{"compound": "CaYTl2", "space_group": "Fm-3m", "method": "DFT-PBE", "magnetization M [Bohr magnetons per atom]": 0.00}
{"compound": "Ca2TaWN4", "space_group": "P-6m2", "method": "DFT (r2SCAN)", "magnetization M [Bohr magnetons per atom]": 0.00}